Computed values

formula; space group; theory; result
RuNi4Fe; P-1, no. 2; r2SCAN; energy of formation 0.02 eV per atom
In9Co4Y11; Cmmm, no. 65; r2SCAN; "mean Bader basin volume (Y) 17.5 Å³; mean Bader basin volume (Co) 22.8 Å³; mean Bader basin volume (In) 32.3 Å³"